Computed values

Task: estimate the DFT (PBEsol) result for LiSc3 (space group Pm-3m).
Answer: V/N 22.4 Å3/atom

Q: What does r2SCAN+rVV10 give for the (11-20) surface of 2H-CuInO2 (space group P63/mmc) (6.7 Å film)?
A: The surface energy γ is 1.20 J m⁻².

Q: What does vdW-DF give for a 2D sheet of zirconium(IV) sulfide (space group P6_3/mmc) (1 layer thick)?
A: The cleavage energy is 0.32 J m⁻².

Q: What does MACE-MPA-0 (machine-learned potential) give for a neutral barium vacancy (V(Ba)) (site 3 of 3) in Ba4Ta2O9 (space group P6_3/m) (30 atoms per supercell, pure elements as reference)?
A: The ΔE_f is 6.43 eV.